DFT results

formula	space group	method	result
Sc₇Hf₂	P3̄1m, trigonal	DFT (r2SCAN)	magnetic moment per atom 0.00 μ_B/atom
WNi₄Pt	F4̄3m, cubic	DFT (r2SCAN)	ε_1 at 633 nm -6.8; imaginary part of the dielectric constant at a wavelength of 633 nm 38